[RPBE on r2SCAN geometries] Be_Ni in a-Ni60Nb40, site-averaged (remark: the same calculation in r2SCAN missed its lab check; a learned potential made the glass; some hops differ from the host atom's; only 2 sites gave a value; sites were chosen for an easy hop of the host's atom): activation energy of the vacancy hop relative to that of Ni itself (difference in barriers minus vacancy binding) = 0.08 eV